DFT results

perovskite BaSnO3 (starting from the P4mm structure) was studied in DFT (PBEsol), where its E_form equals -2.3 eV/atom.
InB2N3 (space group P3m1) was studied in PET-OMat-S (machine-learned potential), where its E_form equals -0.1 eV/atom.
NbWS2Te2 (space group P3m1, No. 156) was studied in DFT-LDA (remark: doubtful: it includes the strain energy of another functional's geometry), where its E_form equals -0.6 eV/atom.
CoRhPt2Cu2 (space group Pmm2, No. 25) was studied in PET-OMat-S (machine-learned potential), where its E_form equals 0.0 eV/atom.
Within WC, VMoN2 (space group R-3m, No. 166) (remark: doubtful: it includes the strain energy of another functional's geometry) is found to have an E_form of -0.7 eV/atom.
When SrHfO3 (Pnma) is measured, the formation enthalpy is -426.26 kcal/mol (298 K). Within r2SCAN meta-GGA, SrHfO3 (space group Pnma) is found to have an E_form of -3.7 eV/atom.
Within optB88-vdW, TlCN2 (space group P63/mmc, No. 194) (remark: doubtful: it includes the strain energy of another functional's geometry) is found to have an E_form of 0.3 eV/atom.
HfZrV2Si4 (space group Pmm2) was studied in DFT (PBE) (remark: doubtful: it includes the strain energy of another functional's geometry), where its E_form equals -0.4 eV/atom.
LiAlS2 (space group R3m, No. 160) was studied in DFT (PBE), where its E_form equals -1.1 eV/atom.
Nb2S2SeTe (space group P3m1) was studied in PBE+D3(BJ), where its E_form equals -0.9 eV/atom.
HfRuNiSi2 (space group I-4m2) was studied in DFT (PBEsol) (remark: doubtful: it includes the strain energy of another functional's geometry), where its E_form equals -0.8 eV/atom.
Within DFT-LDA, WMo3C4 (space group Pmm2) (remark: doubtful: it includes the strain energy of another functional's geometry) is found to have an E_form of -0.2 eV/atom.
TbFeB4 (space group Pbam, No. 55) was studied in DFT (PBE), where its E_form equals -0.6 eV/atom.
Within r2SCAN meta-GGA, Sr2HfSnO6 (space group I4/m) is found to have an E_form of -3.1 eV/atom.
As measured, ZrS2 (P-3m1) has a formation enthalpy of -135.3 kcal/mol (298 K). Within DFT (PBEsol), ZrS2 (space group P21/c, No. 14) is found to have an E_form of -1.6 eV/atom.
Ti2V (space group P-6m2, No. 187) was studied in revPBE (remark: doubtful: it includes the strain energy of another functional's geometry), where its E_form equals 0.1 eV/atom.